Simulation summary

| crystal | space group | case | theory | remark | result | observed |
|---|---|---|---|---|---|---|
| TaS2 | R-3m | -2.4% biaxial strain in the (0001) plane, other dimensions held | r2SCAN+rVV10 | - | density of states within about 0.2 eV of the Fermi level 0.437 states/eV per atom; mean Fermi velocity 5.847 10⁵ m/s; energy relative to the unstrained cell 16.20 meV/atom; mean in-plane stress, positive in tension -5.631 GPa | - |
| Cu2 Ga2 S1 Se1 Te2 | C2 | - | DFT-PBEsol | - | shear modulus (Hill average) 28.98 GPa; Young's modulus (Hill average) 75.72 GPa; highest zone-centre vibration of the computed cell 300.7 cm⁻¹; energy of mixing from CuGaSTe and CuGaSeTe in the I212121 structure -1.935 meV/atom; Poisson's ratio (Hill average) 0.306; longitudinal speed of sound in a polycrystal 4.276 km/s | - |
| lanthanum niobate | I4$_{1}$/a | -3% uniaxial strain along [001] | G0W0+BSE | doubtful | binding energy of the lowest direct exciton 0.871 eV; energy of the lowest bright exciton 5.673 eV; refractive index at 589 nm with excitons 2.122 | unstrained LaNbO4 (C2/c): refractive index = 2.2 (at 589 nm, greatest principal value) |
| Mg4Mn4Si3Ge | I4mm | +0.5% uniaxial strain along [110] | PET-OMat-S (machine-learned potential) | not the ground state; without LO-TO splitting | highest zone-center phonon frequency 358 cm-1 | - |
| Au-Zn compound AuZn | P-6m2 | on the lattice of AuAl | hybrid DFT (HSE06) | - | computed band gap 0.0 eV | unstrained AuZn (CsCl type, Pm-3m): band gap = 0 eV (a metal, no gap) |
| AlB2As2Sb | P3m1 | - | DFT (r2SCAN) | - | computed band gap 0.5 eV | - |
| ordered Sn$_{0.25}$Si$_{0.75}$ | P-4m2 | - | DFT (r2SCAN) | - | lowest optical phonon at the zone centre (negative if imaginary) 107.9 cm⁻¹ | - |
| magnesium fluoride | Fd-3m | - | DFT-PBEsol | - | lowest optical phonon at the zone centre (negative if imaginary) 34.18 cm⁻¹; mean electronic relative permittivity 1.422; long-wavelength refractive index (mean over directions) 1.192; birefringence (extraordinary less ordinary index) 0.000 | MgF2 (P42/mnm): refractive index = 1.38 (at 500 nm), size of the birefringence = 0.012 (single crystal, green light, optically positive); MgF2 (rutile, P42/mnm): electronic permittivity = 1.91 |
| calcium manganese arsenide (CaMn$_{2}$As$_{2}$) | P-3m1 | +3% biaxial strain in the (0001) plane | DFT (r2SCAN) | not the ground state | volume 23 Å³/atom | - |
| TiPt2 | Cmcm | - | DFT (r2SCAN) | - | elastic Debye temperature 209.9 K | - |
| Ge1 Li1 N1 O1 | Pmmn | - | BLYP | - | volume 10 Å³/atom | - |
| Al6 In1 P4 Sb3 | Cm | - | TASK | - | mean electron effective mass 0.35 m_e | - |
| ordered Mo$_{1.5}$W$_{1.5}$Pt | R32 | - | SevenNet-l3i5 (machine-learned potential) | without LO-TO splitting | highest zone-center phonon frequency 228 cm-1 | - |
| SrZn3Ga | I4mm | - | r2SCAN+SOC | - | density of states within about 0.2 eV of the Fermi level 0.408 states/eV per atom | - |
| ordered Sn$_{0.4}$Si$_{0.6}$ | Cm | on the lattice of Ge2Si3 | HSE12s | - | density of states within about 0.2 eV of the Fermi level 0.051 states/eV per atom | - |
| Cd3 S3 Te1 Zn1 | P3m1 | -1.5% biaxial strain in the (0001) plane | DFT (r2SCAN) | without LO-TO splitting | highest zone-center phonon frequency 323 cm-1 | - |
| Cu4Fe2SiGeS8 | Pm | - | DFT-PBEsol | - | volume 18 Å³/atom | - |
| As4 Ge1 S1 Te6 | P-3m1 | - | r2SCAN+rVV10 | - | mean electron effective mass 0.19 m_e | - |
| Zr2TaNbGe2 | Immm | - | WC | - | density of states within about 0.4 eV of the Fermi level 0.526 states/eV per atom | - |
| Al3 B1 N3 Sb1 | P3m1 | - | TM | - | density of states within about 0.2 eV of the Fermi level 0.158 states/eV per atom | - |
| Cu1 S1 Sc1 Se1 | P3m1 | - | MS1 | - | hole mass (harmonic mean over directions) 0.577 m_e | - |
| Al1 Ca1 Cl4 F2 In1 | C2 | - | DFT (LDA) | - | formation energy -2.4 eV/atom | - |
| cesium potassium niobium oxide (Cs$_{2}$KNb$_{3}$O$_{9}$) | P3m1 | - | DFT (LDA) | - | hole mass (harmonic mean over directions) 1.944 m_e | - |
| Cd2 Mg1 S1 Se1 Te1 | Cm | +2% biaxial strain in the (001) plane | hybrid DFT (HSE06) | - | computed band gap 1.9 eV | - |
| yttrium silver fluoride (YAgF$_{4}$) | P4/mmm | on the lattice of LaAgF4 | DFT (r2SCAN) | - | onset of strong absorption (10 per μm) 5.908 eV; reflectance at 589 nm 5.084 %; refractive index at 589 nm 1.582; extinction coefficient at 589 nm 0.000; refractive index at 193 nm 1.807; extinction coefficient at 193 nm 0.208 | - |
| tantalum tungsten molybdenum sulfide (TaWMo$_{2}$S$_{8}$) | P3m1 | +1% biaxial strain in the (0001) plane | rVV10 | - | volume 19 Å³/atom | - |
| I2 K1 O6 Rb1 | Pm | - | DFT (r2SCAN) | - | volume 18 Å³/atom | - |
| ordered SrGa$_{0.5}$Al$_{3.5}$ | P-4m2 | - | SevenNet-0 (machine-learned potential) | without LO-TO splitting | highest zone-center phonon frequency 307 cm-1 | - |
| ordered K$_{0.4}$Na$_{0.6}$H | C2/m | - | BEEF-vdW | - | hole mass (harmonic mean over directions) 2.394 m_e | - |
| LaYPdGa | Amm2 | - | hybrid DFT (HSE06) | - | formation energy -0.8 eV/atom | - |
| Hf-Zr-Ir-Pt compound Hf$_{2}$ZrIr$_{6}$Pt$_{3}$ | C2/m | +1.5% biaxial strain in the (001) plane | DFT (r2SCAN) | without LO-TO splitting | highest zone-center phonon frequency 212 cm-1 | - |
| scandium gallium tungsten oxide (ScGaWO$_{6}$) | P-31c | - | DD-RSH-CAM | - | computed band gap 4.7 eV | - |